Calculated properties

formula; system; theory; remark; distance from In to its nearest atom [Å]
one excess In atom in hydrogenated a-SiCN at 21 at.% H; charge +3, mean over cells' lowest sites; r2SCAN; "this method missed its lab check; the glass is a bond-switching model; the guest binds to a flaw of the glass in some cells"; 2.43